Formula  Symmetry  Functional  Remark  Highest Γ-point phonon frequency [cm^-1]
Mn2Co  I41/amd, #141  MEAM (force field)  not the ground state; without LO-TO splitting  222
LaScNi2Si2  P-3m1  PET-OMat-S (machine-learned potential)  without LO-TO splitting  330
CaIrGa3  I4mm  PBEsol  without LO-TO splitting  243
Mg4Pt2Ga3  C2/m, #12  PBEsol  without LO-TO splitting  309
Sr2NiH5  I4mm, #107  PBEsol  without LO-TO splitting  1494
GaGeSe  R-3m, #166  rVV10  without LO-TO splitting  285
MgCdZn2O4  I-4m2, #119  MACE-MPA-0 (machine-learned potential)  without LO-TO splitting  475
CuPtF6  R-3  SevenNet-l3i5 (machine-learned potential)  without LO-TO splitting  485
SrPt2ZnGe  I-4m2, #119  PET-OMAD-S (machine-learned potential)  without LO-TO splitting  207
CoPt2O6  P-31m, #162  PET-OMat-S (machine-learned potential)  without LO-TO splitting  588
Hf3ZnGa3  C2/m, #12  PET-OMat-S (machine-learned potential)  without LO-TO splitting  247
Co2Ag3Al3  Cm, #8  PBEsol  without LO-TO splitting  324